Simulation summary

- an O vacancy near the interface of amorphous Al2O3 on amorphous SiO2, 4.1 Å into the amorphous Al2O3 from interface 2, at a site bonded to 3 Al: TASK (remark: one site in one model; a metastable level in HSE06; includes a wider rearrangement of the stack; the carrier is trapped on other atoms nearby; the same calculation in HSE06 missed its lab check) thermodynamic charge-state transition energy (+1/0) measured from the valence band top of amorphous Al2O3 4.33 eV